Task: estimate the hybrid DFT (HSE06) result for La-doped ferroelectric orthorhombic HfO2 (Pca2_1) with 12.5% of the cations substituted, the dopants clustered on neighboring sites and charge-compensating vacancies on 3.12% of the O sites (no applied stress or strain, modeled with a Hf28La4O62 cell) (remark: not checked against measurements; the polar phase is strongly distorted).
Answer: mean electronic dielectric constant 4.33

Q: What does PBEsol on HSE06 geometries give for a defect pair of an aluminum-site vacancy and an oxygen substitutional on nitrogen (V_Al–O_N) in aluminum nitride (charge -1, spin 1/2, about C1 symmetry, nucleus: O with 3 Al at 1.81 to 1.82 Å, part of the defect, 3.56 Å from the atom with the most spin)?
A: The ¹⁷O A_iso is 0.85 MHz, the oxygen-17 anisotropic hyperfine constant b, defined by A∥ = a + 2b is -0.13 MHz, the ¹⁷O quadrupole coupling constant is 3.33 MHz and the site spin magnetisation (Voronoi-cell integration) is 0.001 electrons.

Task: estimate the PBEsol on r²SCAN+rVV10 geometries result for Gd substituting for Hf paired with an O vacancy at the 180° domain wall on (010) in polar orthorhombic (Pca2₁) Hf0.5Zr0.5O2 (tetragonal pattern maintained, in-register polar layers, cation planes alternating along the c axis, defect charge +1, sites (0, 0, 0) and (0.25, -0.25, 0.25) in nonpolar parent coordinates, O site with CN = 3, DW area per defect 53 Å², DW motion keeping each O in its cation tetrahedron) (remark: not checked against measurements).
Answer: clean-wall barrier for an equal wall area 0.127 eV

Q: What does DFT (r2SCAN) give for an O atom (bonded to 3 In and 1 Zn; 3.86 Å from the defect) at an O vacancy holding one H (charge +1; as H on metal; the missing O was bonded to 4 In; nearest metals In at 2.2 Å, In at 2.3 Å, In at 2.5 Å, In at 2.5 Å and Ga at 3.5 Å) in amorphous InGaZnO4 of low density (5.53 g/cm³) (remark: not checked against measurements; a learned potential made the glass; without the cell's charged background, about 0.2 eV higher per unit of positive charge; with the core hole its sign may differ)?
A: The initial-state O 1s core-level binding energy shift relative to the O average in the defect-free film is 0.71 eV and the O 1s binding energy shift without final-state effects, relative to the same atom in the absence of the defect is 0.31 eV.

Q: What does HSE06 on r²SCAN geometries give for Si (Fd-3m) with Sb on 1.85% of the Si sites (9.2×10²⁰ cm⁻³) (periodic array of neutral dopants, at the undoped r2SCAN lattice, no spin-orbit coupling) (remark: not checked against measurements)?
A: The E_F − E_CBM is 0.269 eV.

Task: estimate the RPBE-D3//r²SCAN+rVV10 result for NH3 on substrate-free graphene (intact molecule, surface coverage 0.77 nm^-2).
Answer: ΔE_ads (negative means binding) -0.14 eV

Q: What does B2GP-PLYP-D3(BJ)//ωB97X-D3(BJ) give for the gas-phase dissociative electron attachment e⁻ + GeCp(OH) → GeCp + OH⁻ (remark: not checked against measurements)?
A: The thermochemical threshold at 0 K is 2.59 eV.

Task: estimate the r²SCAN+rVV10 result for a self-supporting (001)-cut sheet of tetragonal anatase (I41/amd) TiO2 made up of 6 layers of cations (cell: 2×2, cell area: 57 Å², H2O uptake: 1 per face per cell) (remark: the same calculation in HSE06 missed its lab check; sensitive to the arrangement of H; the k-mesh can miss a band edge).
Answer: ionization energy from the bulk VBM averaged over both surfaces 7.09 eV

Task: estimate the ωB97M-V/SMD//B3LYP-D4 result for water attack facilitated by H2SO4(aq) on the SiN_x model cluster Si(NH2)3-NHSiH3 with rupture of the Si–N bond (3 more waters included explicitly, 1 mol dm⁻³ etchant with its components already associated, proceeds associatively) (remark: this method missed its lab check; the vibrations don't confirm a saddle).
Answer: electronic energy of the sixth transition state relative to the separated reactants (H transfer) -164.7 kJ/mol

Q: What does r²SCAN+rVV10 give for a (100) slab in vacuum with 8 cation layers cleaved from bulk rock-salt GaN (space group Fm-3m) (bare surfaces) (remark: not checked against measurements)?
A: The diagonal component of the surface stress tensor along the 2.98 Å cell edge (tension positive) is 4.14 N/m, the surface stress ⊥ 2.98 Å cell edge (+ tensile, − compressive) is 4.14 N/m and the magnitude of the surface stress f_xy (x along the 2.98 Å cell edge) is 0.00 N/m.

Q: What does scalar-relativistic LDA give for an isolated pair of neutral Sb and Ta atoms (lowest electronic state found, head-on collision, by centre-of-mass energy) (remark: not checked against measurements)?
A: The distance of closest approach at 300 eV is 0.985 Å, the distance of closest approach at 1000 eV is 0.739 Å and the distance of closest approach at 3000 eV is 0.545 Å.

Q: What does RPBE give for Zn at the Ru/TiN coincidence phase boundary, (0001) plane of Ru against the Ti-terminated (111) plane of TiN (1 solute per 1.01 nm², 16:13 surface unit cell match, twist angle 13.9°, TiN strain 0.3% and 0.3%) (remark: not checked against measurements; an idealized interface, with no sites tried inside the TiN)?
A: The impurity segregation energy from substitutional solution in bulk ruthenium, energetically most favourable site (negative if bound) is -0.51 eV.

Task: estimate the CCSD(T)//ωB97X-D3(BJ) result for the gas-phase dissociative ionization e⁻ + GaH2(OEt) → GaH2⁺ + OEt + 2 e⁻ (remark: not checked against measurements; a structure keeps a stray imaginary mode).
Answer: thermochemical threshold at 0 K 11.14 eV

Q: What does r²SCAN+rVV10 give for tetrakis(dimethylamido)molybdenum adsorbed on a full inhibitor layer of acetic acid (bound by AcOH + NH2* → C2H3O2* + NH3; 4.3 per nm²), less one molecule per cell, on amorphous Si3N4 with 4.3 NH2 and 4.3 NH per nm² (1.16 nm² cell) (remark: one patch of a glass that a learned potential made; the slab has a lower form)?
A: The minimum interatomic distance between N of the adsorbed molecule and H of the inhibitor layer is 2.49 Å, the vertical position of the precursor's Mo atom relative to the topmost non-hydrogen atom of the unperturbed layer, positive above is 1.9 Å and the net charge of the adsorbed molecule by Bader charge analysis is 0.04 e.

Q: What does HSE06 on r²SCAN geometries give for an O atom (bonded to 3 Ga at 1.82 to 1.95 Å) (the lower in coupling of 2 such) in a-GaZnO (Ga:Zn = 5:1) (pristine, quenched model 1) (remark: such values missed their lab check; a learned potential made the glass)?
A: The ¹⁷O QCC (C_Q) is 5.81 MHz.

Q: What does r²SCAN on HSE06 geometries give for a defect pair of an oxygen interstitial defect and a silicon-site vacancy (O_i–V_Si) in 4H-silicon carbide (4H polytype, charge +1, spin 1/2, on the hexagonal site of Si, about Cs symmetry, nucleus: O with 3 C at 1.65 to 1.66 Å, part of the defect, 2.6 Å from the atom with the most spin) (remark: a lower, rearranged state exists; in a test radical the isotropic part was over 25% off the all-electron value)?
A: The ¹⁷O A_iso is -93.0 MHz and the oxygen-17 anisotropic hyperfine constant b, defined by A∥ = a + 2b is -3.94 MHz.

Q: What does r²SCAN+rVV10 give for gallium-doped ZrO2 in the polar Pca2_1 phase, Ga on 12.5% of cation sites with compensating V_O on 3.12% of O sites ((001) thin film under 0% biaxial strain, one quasirandom Zr28Ga4O62 supercell) (remark: the polar phase is strongly distorted)?
A: The density is 5.894 g/cc and the effective IR-active phonon frequency is 246 cm⁻¹.

Q: What does r²SCAN+rVV10 give for the added Cu atom (originally bonded to 3 Cu) carrying 1 Cl and 1 PF3 on Cu(111) with an adatom (1.37 nm² cell)?
A: The Bader charge of the Cu atom is 0.31 e, the Q_Bader(ligands, total) is -0.54 e, the Δz of the Cu atom (positive outward) is 0.11 Å, the d_min(Cu–surface) is 2.46 Å and the residual coordination number of the Cu atom to the surface is 3.

Task: estimate the harmonic transition-state theory on rev-vdW-DF2 result for the reaction Ti(CH3CH(CH3)O)4(NH3)* → Ti(CH3CH(CH3)O)4(NH2)* + H* on N/Ti-terminated TiN(100) (remark: this method missed its lab check on barriers; the barrier may be too low, as DFT didn't follow the whole path).
Answer: 200 °C forward rate constant, log10(k/s⁻¹) -10.5, 300 °C forward rate constant, log10(k/s⁻¹) -6.3, 400 °C forward rate constant, log10(k/s⁻¹) -3.4 and log10 of the site-normalized backward rate constant in s⁻¹ at unit coverages, 300 °C -8.0

Task: estimate the scalar-relativistic r²SCAN result for an isolated pair of neutral Na and K atoms (lowest electronic state found, the interaction energy over the bare nuclei's repulsion) (remark: not checked against measurements).
Answer: screening function at r = 0.125 Å 0.438, screening function at r = 0.15 Å 0.385, screening function at r = 0.2 Å 0.298, screening function at r = 0.25 Å 0.234, screening function at r = 0.3 Å 0.189 and screening function at r = 0.35 Å 0.157

Task: estimate the RPBE ΔSCF on r²SCAN+rVV10 geometries result for a C atom (bonded to 2 O and C, and to Ru of the surface) of intact adsorbed CF3COOH on clean RuAl(110) (surface concentration Γ = 1.00 nm⁻²) (remark: not checked against measurements).
Answer: binding-energy shift ΔE_B of the C 1s level from that of C bound to 2 O and one C in gaseous CF3COOH after addition of the adsorbate-free surface's work function φ -4.53 eV

Q: What does rev-vdW-DF2 give for a 4-atom Fe cluster on monolayer WSe2 (lowest form found, unreacted with the surface) (remark: the same calculation in r2SCAN+rVV10 missed its lab check)?
A: The cluster binding energy per atom vs. separated adatoms on the surface (positive = bound) is 1.16 eV, the adatom detachment energy (one atom, final state an isolated adatom) is 2.03 eV, the formation energy per atom with respect to bulk metal is 2.33 eV and the E_b/n relative to isolated gas-phase atoms (positive = bound) is 2.70 eV.

Q: What does BEEF-vdW on rescaled rev-vdW-DF2 geometries give for an interstitial oxygen impurity just beneath the (110) face of tantalum (O: 1.6 at./nm², strongest-binding site 2.15–4.3 Å deep) (remark: the same calculation in rev-vdW-DF2 missed its lab check on pure metals)?
A: The energy change on absorbing O from H2O(g) and releasing H2(g) (negative if energetically favourable) is -1.18 eV and the energy with respect to surface-adsorbed O is 1.45 eV.

Q: What does B2GP-PLYP-D3(BJ)//ωB97X-D3(BJ) give for the gas-phase dissociative ionization e⁻ + IrCp(CO)(SMe2) → IrCp(SMe2)⁺ + CO + 2 e⁻ (remark: not checked against measurements)?
A: The thermochemical threshold at 0 K is 9.07 eV.